Simulation summary

| Formula | Symmetry | Functional | Result |
|---|---|---|---|
| PbHg₂MgTe₂S₂ | C2 | PBEsol | mean nearest-neighbour (NN) distance of tellurium for a coordination number of 4 2.870 angstrom; mean nearest-neighbour (NN) distance of sulfur for a coordination number of 4 2.610 angstrom |
| LiB | P6₃/mmc | PET-OMat-S (machine-learned potential) | cell volume per atom 11 Å^3/atom |